Calculated properties

Q: What does LDA give for the (110) surface of HfSiO4 (I41/amd) (7.0 Å film)?
A: The ionisation energy is 8.14 eV.

Q: What does HSE06@PBE give for monoclinic ordered In0.5Ga0.5S0.5Se0.5 (#8)?
A: The calculated electronic band gap is 1.41 eV.

Task: estimate the PBE result for the (10-11) surface of trigonal Cd2BaP2 (#164) (10.3 Å film).
Answer: ionisation energy 3.71 eV

Q: What does PBEsol give for the neutral nitrogen self-interstitial in rhombohedral Zr3Si3N8 (#146) (28-atom cell, from the pure elements) (remark: doubtful)?
A: The defect formation enthalpy ΔH_f is 2.58 eV.